Calculated properties

Task: estimate the HSE06 hybrid DFT result for a 2D sheet of SnPt2Te6.
Answer: CBM depth below vacuum 4.26 eV

Q: What does GGA-PBEsol give for a 2D sheet of WMoS4 (+2% uniaxial strain in its plane, at right angles to a shortest lattice vector)?
A: The CBM depth below vacuum is 4.12 eV.

Task: estimate the PBE+D2 result for a 2D sheet of calcium iodide.
Answer: CBM depth below vacuum 2.84 eV

Q: What does DFT-LDA give for a 2D sheet of Bi5SbSeTe8 (+1.5% uniaxial strain along a shortest lattice vector)?
A: The CBM depth below vacuum is 4.82 eV.

Q: What does GGA-PBE give for a 2D sheet of CoNbS4 (+1.5% uniaxial strain along a shortest lattice vector, other dimensions held)?
A: The CBM depth below vacuum is 5.23 eV.

Task: estimate the HSE06 hybrid DFT result for a 2D sheet of W2Se3Te (-1% biaxial strain in its plane) (remark: doubtful).
Answer: CBM depth below vacuum 3.57 eV

Task: estimate the HSE06 hybrid DFT result for a 2D sheet of titanium disulfide.
Answer: CBM depth below vacuum 5.46 eV

Q: What does HSE06@PBE give for a 2D sheet of SnMgO2 (+1% biaxial strain in its plane)?
A: The CBM depth below vacuum is 2.69 eV.

Q: What does rSCAN give for a 2D sheet of BiSbSeTe2 (+4% biaxial strain in its plane) (remark: doubtful)?
A: The CBM depth below vacuum is 5.21 eV.

Task: estimate the r2SCAN meta-GGA result for a sheet of WSe2 (on the lattice of WS2).
Answer: CBM depth below vacuum 3.50 eV

Task: estimate the WC result for a 2D sheet of SnPtS4.
Answer: CBM depth below vacuum 4.75 eV

Q: What does GGA-PBE give for a 2D sheet of WMoS2Te2 (remark: doubtful)?
A: The CBM depth below vacuum is 4.89 eV.